With ωB97X-D3(BJ), we obtain for gaseous TeBr(NH2) (name: amidobromotellurium) a Te-Br internuclear distance of 2.493 Å, a Te-N internuclear distance of 1.971 Å and a bromine–tellurium–nitrogen angle of 102 degrees.